Simulation summary

* C10H8Cl2AgI2N2 (space group P-1, #2), -2.4% biaxial strain in the (001) plane: rVV10 computed band gap 0.00 eV
* Mg3HgTi4N8 (space group P1): DD-r²SCANH computed band gap 2.97 eV
* C3H5AuClN (space group P2_1/m, #11), at 0.5 GPa: HSE06+D3(BJ) computed band gap 4.54 eV
* Ga2O8SbTa (space group Cmmm, #65), at 6 GPa: r²SCAN0 computed band gap 4.70 eV
* BiS3Sb3 (space group R-3m, #166), +2% biaxial strain in the (0001) plane: HSE06+D3(BJ) computed band gap 0.00 eV
* AgHSeZn (space group R-3m, #166), on the lattice of NaZnSeH: M11-L computed band gap 2.06 eV
* Ti-Ir-Ni compound Ti4IrNi3 (space group R-3m, #166): SOGGA computed band gap 0.00 eV
* spinel silicon nitride, +1.5% biaxial strain in the (111) plane: HSE06 computed band gap 4.43 eV [experiment: unstrained Si3N4 (c (cubic), Fd-3m): band gap = 4.8 eV]